[r2SCAN+D4] orthorhombic AuBr (space group #63): near-Fermi-level density of states (DOS, window half-width ≈ 0.2 eV) = 0.177 states/eV per atom, mean Fermi speed = 3.437 10⁵ m/s
[r2SCAN] trigonal Al3CuPt (space group #156) (remark: without LO-TO splitting): maximum zone-center phonon frequency (no LO-TO splitting) = 377 1/cm